DFT results

Q: What does rev-vdW-DF2 give for an ordered monolayer of the carboxylic acid C12H24O3 (R-COOH → RCOO* + ½ H2, R = 11-hydroxyundecyl) on bare W(110) surface (3.54 molecules/nm², 1 per cell) (remark: a carboxylate has bent over, and binds through its carbon too)?
A: The number of gauche bonds in the tails is 0 per cell, the mean number of bonds to the surface is 6 per molecule, the mean bond length from the molecule's O to the surface's W is 2.19 Å and the mean bond length from the molecule's C to the surface's W is 2.44 Å.

Q: What does rev-vdW-DF2 give for an ordered monolayer of the carboxylic acid C13H23F3O2 (R-COOH → RCOO* + H*, R = 12,12,12-trifluorododecyl, H* on a surface anion) on pristine (0001) face of the α polymorph of Al2O3 (3.41 molecules/nm², 2 per cell)?
A: The number of gauche bonds in the tails is 0 per cell, the mean number of bonds to the surface is 1.5 per molecule and the mean bond length from the molecule's O to the surface's Al is 1.85 Å.